## gas-phase dissociation BMe2(SiMe3)⁺ → BMe2 + SiMe3⁺
ωB97M-V//ωB97X-D3(BJ) results
remark: not checked against measurements
fragmentation energy at 0 K: 1.83 eV

## the gas-phase dissociation Zr(SiMe3)(OMe)3⁻ → Zr(SiMe3)(OMe)2 + OCH3⁻
ωB97M-V//ωB97X-D3(BJ) results
remark: not checked against measurements; the ion is at best metastable; a dipole-bound anion wouldn't show in this basis
fragmentation energy at 0 K: 3.66 eV